{"compound": "Sr₄In₂PN", "space_group": "Amm2", "system": "-2% uniaxial strain parallel to [100]", "method": "r2SCAN meta-GGA", "remark": "doubtful: the average over energy may be far from the value at the Fermi level itself, and can even change the other way", "near-Fermi-level density of states (DOS, window half-width ≈ 0.2 eV) [states/eV per atom]": 0.452}
{"compound": "MgZn₃O₄", "space_group": "P3m1", "system": "biaxially strained by -1.2% in the (11-20) plane", "method": "rigid-ion Morse (force field)", "E_strain [meV atom⁻¹]": 1.415, "⟨σ∥⟩ (tension positive) [GPa]": -1.542}